Relaxed structures from a DFT study of the La adatom on Si-terminated ThSi2-type LaSi2(101)

They can include metastable forms and reference structures, such as a clean host or a free molecule. Learned potentials proposed many of the starting structures, and made any amorphous part.

A slab (La41Si96), relaxed in r2SCAN with the first 56 atoms held:
137
Lattice="8.7528 -14.378 0 8.7528 14.378 0 0 0 26" pbc="T T F"
La 8.753 -7.786 6.5
La 2.188 -0.597 6.5
La 6.565 -0.597 6.5
La 10.941 -0.597 6.5
La 15.317 -0.597 6.5
La 4.376 6.592 6.5
La 8.753 6.592 6.5
La 13.129 6.592 6.5
Si 8.753 -12.826 7.187
Si 6.565 -5.637 7.187
Si 10.941 -5.637 7.187
Si 4.376 1.552 7.187
Si 8.753 1.552 7.187
Si 13.129 1.552 7.187
Si 6.565 8.741 7.187
Si 10.941 8.741 7.187
Si 8.753 -10.602 7.898
Si 2.188 -3.413 7.898
Si 6.565 -3.413 7.898
Si 10.941 -3.413 7.898
Si 15.317 -3.413 7.898
Si 4.376 3.776 7.898
Si 8.753 3.776 7.898
Si 13.129 3.776 7.898
Si 6.565 -9.565 8.229
Si 10.941 -9.565 8.229
Si 4.376 -2.375 8.229
Si 8.753 -2.376 8.229
Si 13.129 -2.376 8.229
Si 6.565 4.814 8.229
Si 10.941 4.814 8.229
Si 8.753 12.002 8.229
Si 6.565 -7.34 8.94
Si 10.941 -7.34 8.94
Si 4.376 -0.151 8.94
Si 8.753 -0.151 8.94
Si 13.129 -0.151 8.94
Si 6.565 7.038 8.94
Si 10.941 7.038 8.94
Si 8.753 14.227 8.94
La 4.376 -5.191 9.627
La 8.753 -5.191 9.627
La 13.129 -5.191 9.627
La 2.188 1.998 9.627
La 6.565 1.998 9.627
La 10.941 1.998 9.627
La 15.317 1.998 9.627
La 8.753 9.187 9.627
La 8.753 -9.118 10.669
La 2.188 -1.929 10.669
La 6.565 -1.929 10.669
La 10.941 -1.929 10.669
La 15.317 -1.929 10.669
La 4.376 5.26 10.669
La 8.753 5.26 10.669
La 13.129 5.26 10.669
Si 8.754 -14.104 11.311
Si 6.565 -6.893 11.309
Si 10.926 -6.893 11.306
Si 4.378 0.277 11.313
Si 8.751 0.277 11.313
Si 13.128 0.274 11.311
Si 6.565 7.506 11.292
Si 10.956 7.485 11.306
Si 4.361 2.51 12.036
Si 8.769 2.51 12.036
Si 8.746 -11.878 12.052
Si 6.565 -4.669 12.074
Si 10.928 -4.677 12.091
Si 13.136 2.5 12.052
Si 6.565 9.697 12.117
Si 10.954 9.701 12.091
Si 4.381 -3.668 12.442
Si 8.748 -3.668 12.442
Si 13.12 -3.689 12.415
Si 2.167 3.498 12.403
Si 6.565 3.475 12.353
Si 10.963 3.498 12.403
Si 15.317 3.492 12.424
Si 8.762 10.689 12.415
Si 6.565 5.705 12.944
Si 6.565 -8.65 13.028
Si 10.922 -8.648 13.026
Si 10.96 5.73 13.026
Si 13.13 -1.479 13.072
Si 4.385 -1.442 13.082
Si 8.744 -1.442 13.081
Si 8.752 12.899 13.073
La 13.123 -6.496 13.628
La 2.186 0.694 13.646
La 10.943 0.694 13.646
La 15.317 0.67 13.643
La 8.759 7.882 13.628
La 4.383 -6.494 13.653
La 8.746 -6.494 13.653
La 6.564 0.737 13.662
La 4.342 4.032 14.762
La 8.787 4.032 14.763
La 8.746 -10.369 14.924
La 6.565 -3.176 14.941
La 13.136 4.009 14.924
La 15.317 -3.274 15.025
La 2.204 -3.186 14.966
La 10.926 -3.186 14.967
Si 6.564 6.208 15.217
Si 6.565 -8.271 15.46
Si 10.895 -8.257 15.467
Si 13.131 -1.1 15.495
Si 4.414 -0.997 15.546
Si 8.716 -0.997 15.546
Si 10.988 6.121 15.467
Si 8.751 13.278 15.496
Si 8.729 -13.208 15.903
Si 13.152 1.17 15.903
Si 6.564 -6.024 15.951
Si 4.353 1.276 15.96
Si 8.775 1.276 15.959
Si 10.892 -6.031 16.064
Si 10.99 8.347 16.065
Si 6.566 8.202 16.437
Si 8.796 9.209 16.45
Si 13.087 -5.171 16.451
Si 4.415 -5.208 16.638
Si 8.714 -5.208 16.638
Si 6.564 2.193 16.551
Si 4.291 6.763 16.589
Si 8.841 6.764 16.59
Si 8.694 -7.627 16.66
Si 15.317 -0.477 16.663
Si 2.172 -0.415 16.681
Si 10.957 -0.414 16.682
Si 15.317 1.927 16.693
Si 2.135 1.988 16.652
Si 10.993 1.989 16.651
Si 13.19 6.751 16.66
Si 6.566 -0.262 16.785
La 6.566 5.274 17.911

A slab (La41Si96), relaxed in r2SCAN with the first 56 atoms held:
137
Lattice="8.7528 -14.378 0 8.7528 14.378 0 0 0 26" pbc="T T F"
La 8.753 -7.786 6.5
La 2.188 -0.597 6.5
La 6.565 -0.597 6.5
La 10.941 -0.597 6.5
La 15.317 -0.597 6.5
La 4.376 6.592 6.5
La 8.753 6.592 6.5
La 13.129 6.592 6.5
Si 8.753 -12.826 7.187
Si 6.565 -5.637 7.187
Si 10.941 -5.637 7.187
Si 4.376 1.552 7.187
Si 8.753 1.552 7.187
Si 13.129 1.552 7.187
Si 6.565 8.741 7.187
Si 10.941 8.741 7.187
Si 8.753 -10.602 7.898
Si 2.188 -3.413 7.898
Si 6.565 -3.413 7.898
Si 10.941 -3.413 7.898
Si 15.317 -3.413 7.898
Si 4.376 3.776 7.898
Si 8.753 3.776 7.898
Si 13.129 3.776 7.898
Si 6.565 -9.565 8.229
Si 10.941 -9.565 8.229
Si 4.376 -2.375 8.229
Si 8.753 -2.376 8.229
Si 13.129 -2.376 8.229
Si 6.565 4.814 8.229
Si 10.941 4.814 8.229
Si 8.753 12.002 8.229
Si 6.565 -7.34 8.94
Si 10.941 -7.34 8.94
Si 4.376 -0.151 8.94
Si 8.753 -0.151 8.94
Si 13.129 -0.151 8.94
Si 6.565 7.038 8.94
Si 10.941 7.038 8.94
Si 8.753 14.227 8.94
La 4.376 -5.191 9.627
La 8.753 -5.191 9.627
La 13.129 -5.191 9.627
La 2.188 1.998 9.627
La 6.565 1.998 9.627
La 10.941 1.998 9.627
La 15.317 1.998 9.627
La 8.753 9.187 9.627
La 8.753 -9.118 10.669
La 2.188 -1.929 10.669
La 6.565 -1.929 10.669
La 10.941 -1.929 10.669
La 15.317 -1.929 10.669
La 4.376 5.26 10.669
La 8.753 5.26 10.669
La 13.129 5.26 10.669
Si 8.753 -14.116 11.307
Si 6.573 -6.895 11.312
Si 10.933 -6.895 11.312
Si 4.378 0.278 11.314
Si 8.753 0.276 11.32
Si 13.127 0.278 11.314
Si 6.563 7.48 11.314
Si 10.942 7.48 11.314
Si 8.753 -11.887 11.965
Si 6.56 -4.682 12.083
Si 10.945 -4.682 12.083
Si 4.394 2.501 12.05
Si 8.753 2.502 12.059
Si 13.111 2.501 12.05
Si 6.569 9.705 12.067
Si 10.936 9.705 12.067
Si 4.368 -3.681 12.422
Si 8.753 -3.716 12.448
Si 13.138 -3.681 12.423
Si 2.215 3.495 12.357
Si 6.578 3.499 12.416
Si 10.928 3.5 12.416
Si 15.29 3.495 12.357
Si 8.753 10.708 12.433
Si 6.545 -8.656 13.017
Si 10.96 -8.656 13.017
Si 6.567 5.728 13.048
Si 10.938 5.728 13.048
Si 4.349 -1.458 13.073
Si 8.753 -1.485 13.062
Si 13.157 -1.458 13.073
Si 8.753 12.937 13.079
La 4.383 -6.497 13.648
La 13.123 -6.497 13.648
La 8.753 7.877 13.627
La 8.753 -6.516 13.738
La 2.175 0.729 13.669
La 6.554 0.686 13.653
La 10.951 0.686 13.653
La 15.331 0.728 13.669
La 8.752 -10.345 14.554
La 2.156 -3.184 14.932
La 6.484 -3.163 14.916
La 11.021 -3.163 14.916
La 15.349 -3.184 14.932
La 4.423 4.019 14.873
La 8.753 4.003 14.915
La 13.083 4.019 14.873
Si 6.519 -8.333 15.448
Si 10.987 -8.333 15.449
Si 4.342 -1.055 15.519
Si 8.753 -1.139 15.493
Si 13.164 -1.055 15.519
Si 6.587 6.123 15.491
Si 10.919 6.123 15.491
Si 8.753 13.356 15.533
Si 8.753 -13.074 15.939
Si 8.753 1.142 15.872
Si 6.539 8.383 15.947
Si 10.966 8.383 15.947
Si 6.604 -6.064 15.983
Si 10.9 -6.064 15.984
Si 4.44 1.213 15.977
Si 13.066 1.213 15.977
Si 8.753 -8.044 16.609
Si 8.753 9.189 16.559
Si 4.426 -5.255 16.658
Si 13.08 -5.255 16.658
Si 2.172 -0.496 16.679
Si 6.565 -0.477 16.657
Si 10.94 -0.477 16.657
Si 15.334 -0.495 16.679
Si 6.627 1.921 16.718
Si 10.879 1.921 16.716
Si 4.359 6.716 16.664
Si 13.148 6.716 16.664
Si 8.753 6.784 16.677
Si 2.247 1.886 16.762
Si 15.259 1.887 16.76
Si 8.752 -5.727 17.136
La 8.753 -10.989 18.05

A slab (La41Si96), relaxed in r2SCAN with the first 56 atoms held:
137
Lattice="8.7528 -14.378 0 8.7528 14.378 0 0 0 26" pbc="T T F"
La 8.753 -7.786 6.5
La 2.188 -0.597 6.5
La 6.565 -0.597 6.5
La 10.941 -0.597 6.5
La 15.317 -0.597 6.5
La 4.376 6.592 6.5
La 8.753 6.592 6.5
La 13.129 6.592 6.5
Si 8.753 -12.826 7.187
Si 6.565 -5.637 7.187
Si 10.941 -5.637 7.187
Si 4.376 1.552 7.187
Si 8.753 1.552 7.187
Si 13.129 1.552 7.187
Si 6.565 8.741 7.187
Si 10.941 8.741 7.187
Si 8.753 -10.602 7.898
Si 2.188 -3.413 7.898
Si 6.565 -3.413 7.898
Si 10.941 -3.413 7.898
Si 15.317 -3.413 7.898
Si 4.376 3.776 7.898
Si 8.753 3.776 7.898
Si 13.129 3.776 7.898
Si 6.565 -9.565 8.229
Si 10.941 -9.565 8.229
Si 4.376 -2.375 8.229
Si 8.753 -2.376 8.229
Si 13.129 -2.376 8.229
Si 6.565 4.814 8.229
Si 10.941 4.814 8.229
Si 8.753 12.002 8.229
Si 6.565 -7.34 8.94
Si 10.941 -7.34 8.94
Si 4.376 -0.151 8.94
Si 8.753 -0.151 8.94
Si 13.129 -0.151 8.94
Si 6.565 7.038 8.94
Si 10.941 7.038 8.94
Si 8.753 14.227 8.94
La 4.376 -5.191 9.627
La 8.753 -5.191 9.627
La 13.129 -5.191 9.627
La 2.188 1.998 9.627
La 6.565 1.998 9.627
La 10.941 1.998 9.627
La 15.317 1.998 9.627
La 8.753 9.187 9.627
La 8.753 -9.118 10.669
La 2.188 -1.929 10.669
La 6.565 -1.929 10.669
La 10.941 -1.929 10.669
La 15.317 -1.929 10.669
La 4.376 5.26 10.669
La 8.753 5.26 10.669
La 13.129 5.26 10.669
Si 8.755 -14.096 11.307
Si 6.565 -6.898 11.304
Si 10.947 -6.918 11.321
Si 4.375 0.286 11.309
Si 8.754 0.286 11.309
Si 13.127 0.282 11.307
Si 6.564 7.471 11.318
Si 10.934 7.46 11.321
Si 8.757 -11.866 12.05
Si 6.564 -4.675 12.05
Si 13.125 2.512 12.05
Si 10.95 -4.69 12.061
Si 4.377 2.512 12.065
Si 8.752 2.512 12.065
Si 6.564 9.688 12.067
Si 10.931 9.689 12.061
Si 4.37 -3.691 12.405
Si 8.759 -3.691 12.404
Si 13.134 -3.697 12.424
Si 2.193 3.507 12.421
Si 6.565 3.496 12.429
Si 10.936 3.506 12.421
Si 15.318 3.482 12.399
Si 8.747 10.681 12.424
Si 6.565 -8.667 12.999
Si 4.367 -1.47 13.046
Si 8.762 -1.47 13.046
Si 13.129 -1.47 13.048
Si 8.753 12.909 13.048
Si 10.927 -8.659 13.111
Si 6.564 5.721 13.065
Si 10.955 5.718 13.11
La 4.378 -6.489 13.644
La 8.751 -6.488 13.645
La 2.188 0.684 13.633
La 6.565 0.68 13.636
La 10.942 0.685 13.634
La 15.317 0.681 13.627
La 13.108 -6.505 13.665
La 8.774 7.873 13.664
La 8.752 -10.389 14.876
La 2.168 -3.192 14.92
La 10.959 -3.192 14.92
La 15.317 -3.191 14.944
La 6.564 -3.131 14.867
La 4.362 4.013 14.946
La 8.765 4.015 14.945
La 13.133 3.99 14.876
Si 6.565 -8.286 15.462
Si 4.354 -1.087 15.485
Si 8.77 -1.088 15.485
Si 13.133 -1.077 15.481
Si 6.563 6.099 15.494
Si 8.746 13.302 15.482
Si 10.95 -8.257 15.612
Si 10.931 6.119 15.61
Si 6.564 -5.987 15.724
Si 8.754 -13.192 15.913
Si 4.377 1.177 15.912
Si 8.755 1.176 15.911
Si 13.126 1.186 15.911
Si 6.565 8.365 15.906
Si 10.934 8.377 16.049
Si 10.948 -5.999 16.05
Si 8.683 -7.643 16.606
Si 13.165 -5.209 16.628
Si 6.56 -0.464 16.64
Si 2.189 1.958 16.63
Si 10.94 1.952 16.643
Si 15.315 1.975 16.609
Si 13.199 6.735 16.605
Si 8.717 9.167 16.63
Si 4.453 -5.236 16.663
Si 8.675 -5.237 16.664
Si 10.945 -0.451 16.654
Si 2.177 -0.446 16.656
Si 15.313 -0.43 16.661
Si 6.566 1.934 16.658
Si 4.43 6.764 16.678
Si 8.695 6.763 16.677
La 6.564 -6.537 18.492

A slab (La41Si96), relaxed in r2SCAN with the first 56 atoms held:
137
Lattice="8.7528 -14.378 0 8.7528 14.378 0 0 0 26" pbc="T T F"
La 8.753 -7.786 6.5
La 2.188 -0.597 6.5
La 6.565 -0.597 6.5
La 10.941 -0.597 6.5
La 15.317 -0.597 6.5
La 4.376 6.592 6.5
La 8.753 6.592 6.5
La 13.129 6.592 6.5
Si 8.753 -12.826 7.187
Si 6.565 -5.637 7.187
Si 10.941 -5.637 7.187
Si 4.376 1.552 7.187
Si 8.753 1.552 7.187
Si 13.129 1.552 7.187
Si 6.565 8.741 7.187
Si 10.941 8.741 7.187
Si 8.753 -10.602 7.898
Si 2.188 -3.413 7.898
Si 6.565 -3.413 7.898
Si 10.941 -3.413 7.898
Si 15.317 -3.413 7.898
Si 4.376 3.776 7.898
Si 8.753 3.776 7.898
Si 13.129 3.776 7.898
Si 6.565 -9.565 8.229
Si 10.941 -9.565 8.229
Si 4.376 -2.375 8.229
Si 8.753 -2.376 8.229
Si 13.129 -2.376 8.229
Si 6.565 4.814 8.229
Si 10.941 4.814 8.229
Si 8.753 12.002 8.229
Si 6.565 -7.34 8.94
Si 10.941 -7.34 8.94
Si 4.376 -0.151 8.94
Si 8.753 -0.151 8.94
Si 13.129 -0.151 8.94
Si 6.565 7.038 8.94
Si 10.941 7.038 8.94
Si 8.753 14.227 8.94
La 4.376 -5.191 9.627
La 8.753 -5.191 9.627
La 13.129 -5.191 9.627
La 2.188 1.998 9.627
La 6.565 1.998 9.627
La 10.941 1.998 9.627
La 15.317 1.998 9.627
La 8.753 9.187 9.627
La 8.753 -9.118 10.669
La 2.188 -1.929 10.669
La 6.565 -1.929 10.669
La 10.941 -1.929 10.669
La 15.317 -1.929 10.669
La 4.376 5.26 10.669
La 8.753 5.26 10.669
La 13.129 5.26 10.669
Si 8.76 -14.102 11.317
Si 6.563 -6.891 11.305
Si 10.932 -6.894 11.302
Si 4.38 0.282 11.3
Si 8.748 0.283 11.312
Si 13.134 0.28 11.312
Si 6.571 7.489 11.305
Si 10.936 7.479 11.316
Si 8.764 2.507 12.046
Si 8.74 -11.879 12.062
Si 6.566 -4.663 12.058
Si 10.94 -4.673 12.07
Si 4.359 2.472 12.079
Si 13.136 2.506 12.061
Si 6.565 9.699 12.089
Si 10.938 9.706 12.074
Si 6.566 3.471 12.345
Si 4.378 -3.667 12.413
Si 8.766 -3.671 12.428
Si 13.133 -3.676 12.421
Si 2.154 3.498 12.365
Si 10.955 3.507 12.403
Si 15.316 3.504 12.419
Si 8.745 10.69 12.447
Si 6.559 -8.64 13.033
Si 10.912 -8.65 13.024
Si 4.389 -1.429 13.03
Si 6.559 5.695 12.979
Si 13.137 -1.457 13.083
Si 8.762 -1.448 13.051
Si 10.941 5.731 13.053
Si 8.748 12.915 13.068
La 4.383 -6.493 13.624
La 8.747 -6.486 13.639
La 13.126 -6.494 13.63
La 10.949 0.702 13.635
La 15.328 0.694 13.649
La 2.183 0.681 13.671
La 6.587 0.708 13.679
La 8.732 7.87 13.689
La 4.293 4.028 14.739
La 8.773 4.019 14.833
La 8.721 -10.35 14.931
La 2.227 -3.199 14.898
La 6.56 -3.195 14.895
La 10.974 -3.17 14.944
La 13.124 4.013 14.94
La 15.292 -3.188 14.987
Si 6.478 6.132 15.33
Si 4.394 -0.992 15.365
Si 6.52 -8.246 15.466
Si 10.867 -8.242 15.458
Si 8.781 -1.034 15.476
Si 13.136 -1.05 15.536
Si 10.933 6.115 15.497
Si 8.752 13.326 15.501
Si 6.555 -5.994 15.923
Si 10.951 8.367 15.948
Si 8.794 -13.171 16.022
Si 10.882 -5.998 15.979
Si 8.764 1.219 15.983
Si 13.139 1.207 15.988
Si 6.548 8.325 16.05
Si 2.203 2.287 16.295
Si 6.594 2.337 16.336
Si 4.36 -5.175 16.56
Si 8.704 -5.189 16.637
Si 13.081 -5.184 16.555
Si 10.94 2.016 16.586
Si 15.343 1.991 16.612
Si 4.242 6.776 16.601
Si 8.647 -7.598 16.668
Si 10.893 -0.398 16.654
Si 15.389 -0.414 16.659
Si 8.509 6.672 16.689
Si 13.064 6.785 16.654
Si 8.748 9.074 16.738
Si 3.126 0.242 17.055
Si 5.661 0.25 17.064
Si 4.354 2.434 17.575
La 6.159 4.811 18.007

A slab (La41Si96), relaxed in r2SCAN with the first 56 atoms held:
137
Lattice="8.7528 -14.378 0 8.7528 14.378 0 0 0 26" pbc="T T F"
La 8.753 -7.786 6.5
La 2.188 -0.597 6.5
La 6.565 -0.597 6.5
La 10.941 -0.597 6.5
La 15.317 -0.597 6.5
La 4.376 6.592 6.5
La 8.753 6.592 6.5
La 13.129 6.592 6.5
Si 8.753 -12.826 7.187
Si 6.565 -5.637 7.187
Si 10.941 -5.637 7.187
Si 4.376 1.552 7.187
Si 8.753 1.552 7.187
Si 13.129 1.552 7.187
Si 6.565 8.741 7.187
Si 10.941 8.741 7.187
Si 8.753 -10.602 7.898
Si 2.188 -3.413 7.898
Si 6.565 -3.413 7.898
Si 10.941 -3.413 7.898
Si 15.317 -3.413 7.898
Si 4.376 3.776 7.898
Si 8.753 3.776 7.898
Si 13.129 3.776 7.898
Si 6.565 -9.565 8.229
Si 10.941 -9.565 8.229
Si 4.376 -2.375 8.229
Si 8.753 -2.376 8.229
Si 13.129 -2.376 8.229
Si 6.565 4.814 8.229
Si 10.941 4.814 8.229
Si 8.753 12.002 8.229
Si 6.565 -7.34 8.94
Si 10.941 -7.34 8.94
Si 4.376 -0.151 8.94
Si 8.753 -0.151 8.94
Si 13.129 -0.151 8.94
Si 6.565 7.038 8.94
Si 10.941 7.038 8.94
Si 8.753 14.227 8.94
La 4.376 -5.191 9.627
La 8.753 -5.191 9.627
La 13.129 -5.191 9.627
La 2.188 1.998 9.627
La 6.565 1.998 9.627
La 10.941 1.998 9.627
La 15.317 1.998 9.627
La 8.753 9.187 9.627
La 8.753 -9.118 10.669
La 2.188 -1.929 10.669
La 6.565 -1.929 10.669
La 10.941 -1.929 10.669
La 15.317 -1.929 10.669
La 4.376 5.26 10.669
La 8.753 5.26 10.669
La 13.129 5.26 10.669
Si 8.754 -14.104 11.31
Si 6.565 -6.893 11.309
Si 10.927 -6.893 11.306
Si 4.378 0.277 11.313
Si 8.751 0.277 11.313
Si 13.128 0.275 11.31
Si 6.564 7.506 11.293
Si 10.955 7.485 11.306
Si 4.361 2.51 12.036
Si 8.769 2.509 12.036
Si 8.746 -11.879 12.052
Si 6.565 -4.669 12.074
Si 10.928 -4.677 12.091
Si 13.136 2.499 12.053
Si 6.564 9.697 12.116
Si 10.954 9.701 12.091
Si 4.381 -3.668 12.442
Si 8.748 -3.668 12.442
Si 13.12 -3.689 12.416
Si 2.167 3.498 12.403
Si 6.565 3.475 12.354
Si 10.963 3.498 12.403
Si 15.317 3.492 12.424
Si 8.761 10.689 12.415
Si 6.565 5.705 12.944
Si 6.565 -8.649 13.027
Si 10.921 -8.648 13.025
Si 10.961 5.73 13.025
Si 13.129 -1.479 13.072
Si 4.385 -1.442 13.081
Si 8.744 -1.442 13.081
Si 8.753 12.899 13.072
La 13.123 -6.496 13.628
La 2.186 0.694 13.646
La 10.943 0.694 13.646
La 15.317 0.67 13.642
La 8.759 7.882 13.628
La 4.383 -6.494 13.653
La 8.746 -6.494 13.653
La 6.564 0.737 13.661
La 4.341 4.032 14.762
La 8.788 4.032 14.762
La 8.745 -10.37 14.924
La 6.565 -3.176 14.942
La 13.137 4.009 14.925
La 15.317 -3.273 15.024
La 2.204 -3.187 14.967
La 10.926 -3.187 14.967
Si 6.563 6.206 15.218
Si 6.565 -8.27 15.46
Si 10.895 -8.258 15.467
Si 13.131 -1.1 15.496
Si 4.414 -0.997 15.544
Si 8.716 -0.997 15.545
Si 10.988 6.121 15.466
Si 8.752 13.277 15.496
Si 8.73 -13.209 15.903
Si 13.151 1.17 15.903
Si 6.566 -6.024 15.953
Si 4.354 1.276 15.959
Si 8.774 1.276 15.96
Si 10.893 -6.032 16.065
Si 10.989 8.346 16.068
Si 6.568 8.201 16.439
Si 8.796 9.21 16.449
Si 13.088 -5.172 16.452
Si 4.415 -5.208 16.637
Si 8.716 -5.208 16.637
Si 6.565 2.194 16.55
Si 4.294 6.761 16.588
Si 8.843 6.764 16.592
Si 8.695 -7.627 16.662
Si 15.32 -0.477 16.662
Si 2.175 -0.415 16.681
Si 10.958 -0.415 16.681
Si 15.318 1.926 16.691
Si 2.137 1.988 16.652
Si 10.993 1.988 16.651
Si 13.19 6.751 16.66
Si 6.567 -0.263 16.784
La 6.568 5.269 17.91

A slab (La41Si96), relaxed in r2SCAN with the first 56 atoms held:
137
Lattice="8.7528 -14.378 0 8.7528 14.378 0 0 0 26" pbc="T T F"
La 8.753 -7.786 6.5
La 2.188 -0.597 6.5
La 6.565 -0.597 6.5
La 10.941 -0.597 6.5
La 15.317 -0.597 6.5
La 4.376 6.592 6.5
La 8.753 6.592 6.5
La 13.129 6.592 6.5
Si 8.753 -12.826 7.187
Si 6.565 -5.637 7.187
Si 10.941 -5.637 7.187
Si 4.376 1.552 7.187
Si 8.753 1.552 7.187
Si 13.129 1.552 7.187
Si 6.565 8.741 7.187
Si 10.941 8.741 7.187
Si 8.753 -10.602 7.898
Si 2.188 -3.413 7.898
Si 6.565 -3.413 7.898
Si 10.941 -3.413 7.898
Si 15.317 -3.413 7.898
Si 4.376 3.776 7.898
Si 8.753 3.776 7.898
Si 13.129 3.776 7.898
Si 6.565 -9.565 8.229
Si 10.941 -9.565 8.229
Si 4.376 -2.375 8.229
Si 8.753 -2.376 8.229
Si 13.129 -2.376 8.229
Si 6.565 4.814 8.229
Si 10.941 4.814 8.229
Si 8.753 12.002 8.229
Si 6.565 -7.34 8.94
Si 10.941 -7.34 8.94
Si 4.376 -0.151 8.94
Si 8.753 -0.151 8.94
Si 13.129 -0.151 8.94
Si 6.565 7.038 8.94
Si 10.941 7.038 8.94
Si 8.753 14.227 8.94
La 4.376 -5.191 9.627
La 8.753 -5.191 9.627
La 13.129 -5.191 9.627
La 2.188 1.998 9.627
La 6.565 1.998 9.627
La 10.941 1.998 9.627
La 15.317 1.998 9.627
La 8.753 9.187 9.627
La 8.753 -9.118 10.669
La 2.188 -1.929 10.669
La 6.565 -1.929 10.669
La 10.941 -1.929 10.669
La 15.317 -1.929 10.669
La 4.376 5.26 10.669
La 8.753 5.26 10.669
La 13.129 5.26 10.669
Si 8.756 -14.103 11.318
Si 6.562 -6.901 11.307
Si 10.93 -6.896 11.299
Si 4.387 0.268 11.323
Si 8.751 0.279 11.305
Si 13.131 0.273 11.316
Si 6.57 7.497 11.301
Si 10.942 7.476 11.315
Si 6.561 -4.673 12.049
Si 4.369 2.495 12.011
Si 8.768 2.497 12.047
Si 8.741 -11.88 12.06
Si 10.943 -4.68 12.074
Si 13.133 2.495 12.061
Si 6.566 9.702 12.104
Si 10.933 9.699 12.077
Si 4.364 -3.673 12.431
Si 8.764 -3.683 12.419
Si 13.131 -3.679 12.422
Si 6.569 3.448 12.372
Si 2.162 3.502 12.377
Si 10.96 3.498 12.399
Si 15.312 3.489 12.424
Si 8.751 10.701 12.442
Si 6.559 -8.657 13.034
Si 10.915 -8.646 13.022
Si 8.75 -1.462 13.039
Si 6.562 5.689 12.964
Si 10.946 5.723 13.049
Si 4.383 -1.451 13.079
Si 13.133 -1.464 13.087
Si 8.76 12.925 13.095
La 4.378 -6.506 13.636
La 8.746 -6.502 13.64
La 13.128 -6.497 13.628
La 10.924 0.688 13.645
La 2.217 0.718 13.664
La 6.587 0.7 13.707
La 15.321 0.684 13.661
La 8.734 7.869 13.662
La 4.304 4.01 14.752
La 8.8 4.008 14.827
La 8.745 -10.38 14.926
La 2.154 -3.212 14.945
La 6.564 -3.247 14.858
La 10.954 -3.196 14.946
La 13.113 3.993 14.942
La 15.317 -3.203 15.011
Si 6.52 6.149 15.298
Si 6.542 -8.285 15.461
Si 10.885 -8.257 15.465
Si 4.341 -1.103 15.512
Si 8.747 -1.069 15.454
Si 13.107 -1.077 15.528
Si 10.942 6.101 15.496
Si 8.78 13.349 15.551
Si 6.546 -6.036 15.927
Si 4.579 1.196 15.883
Si 10.883 -6.023 16.017
Si 13.111 1.179 15.97
Si 10.978 8.344 15.977
Si 8.717 -13.148 16.057
Si 8.665 1.171 16.055
Si 6.532 8.301 16.129
Si 13.076 -5.162 16.51
Si 6.592 2.341 16.496
Si 4.383 -5.223 16.63
Si 8.694 -5.217 16.626
Si 10.858 -0.445 16.638
Si 2.301 1.999 16.554
Si 10.894 1.973 16.585
Si 15.267 2.003 16.63
Si 8.62 6.694 16.631
Si 13.11 6.742 16.65
Si 4.27 6.79 16.607
Si 8.769 9.115 16.623
Si 8.675 -7.63 16.651
Si 2.202 -0.438 16.657
Si 15.295 -0.405 16.691
Si 4.389 2.628 17.767
La 6.252 4.94 18.002
